Calculated properties

| Compound | Space group | Case | Method | Density of states within about 0.2 eV of the Fermi level [states/eV per atom] |
|---|---|---|---|---|
| rhombohedral V3BiSb | R-3m | under biaxial strain of +1% in the (0001) plane | MS2 | 1.008 |